1. V_Ga near the SiO₂/GaN(1-100) interface, 6.2 Å into the GaN from interface 2, at a site bonded to 4 N: TASK (remark: one site in one model; the defect moves or rebonds away from this site; the same calculation in HSE06 missed its lab check) transition level above valence band of GaN (+3/+2) 0.16 eV
2. C on N's site near the interface of pseudomorphic Al0.25Ga0.75N on GaN(0001), 4.2 Å into the GaN from interface 1, the Ga face, (0001), of GaN against Al0.25Ga0.75N: HISS (remark: one site in one model; the same calculation in HSE06 missed its lab check) transition level above valence band of GaN (+1/0) 0.42 eV, transition level above valence band of GaN (0/-1) 1.11 eV
3. V_Ga near the Al₂SiO₅/GaN(0001) interface, 1.5 Å into the GaN from interface 2, the N face, (000-1), of GaN against Al2SiO5, at a site bonded to 4 N: HSE06 hybrid DFT (remark: one site in one model; a metastable level; this method missed its lab check) transition level above valence band of GaN (0/-1) 1.44 eV, transition level below conduction band of GaN (0/-1) 1.77 eV, transition level above valence band of amorphous Al2SiO5 (0/-1) 2.39 eV, transition level below conduction band of amorphous Al2SiO5 (0/-1) 3.32 eV
4. V_Ga near the Al₂O₃/GaN(0001) interface, 3.4 Å into the GaN from interface 1, the Ga face, (0001), of GaN against Al2O3: r2SCAN meta-GGA (remark: one site in one model; the defect moves or rebonds away from this site; includes a wider rearrangement of the stack; the same calculation in HSE06 missed its lab check) transition level above valence band of GaN (+3/+2) 0.88 eV, transition level above valence band of GaN (+2/-3) 1.28 eV
5. interstitial H near the interface of HfO2 on GaN(0001), 4.6 Å into the amorphous HfO2 from interface 2, the N face, (000-1), of GaN against HfO2, bonded to 1 O at charge +1, bonded to 3 Hf at charge -1: HISS (remark: one site in one model; a metastable level in HSE06; the H stays a proton, with its electrons on the stack's own atoms; not converged with the cell's size; the same calculation in HSE06 missed its lab check) transition level above valence band of GaN (0/-1) 2.08 eV
6. nitrogen-vacancy–hydrogen complex near the interface of Si₃N₄-capped polar GaN, 6.0 Å into the GaN from interface 2, the N face, (000-1), of GaN against Si3N4: HSE06 hybrid DFT (remark: one site in one model; the passivant doesn't stay bonded at the defect; this method missed its lab check) transition level above valence band of GaN (+2/0) 2.20 eV
7. an N vacancy near the interface of pseudomorphic Al0.5Ga0.5N on GaN(0001), 6.0 Å into the Al0.5Ga0.5N from interface 1, the Ga face, (0001), of GaN against Al0.5Ga0.5N, at a site bonded to 2 Al + 2 Ga: r2SCAN meta-GGA (remark: one site in one model; the same calculation in HSE06 missed its lab check) transition level above valence band of GaN (+3/+1) 0.14 eV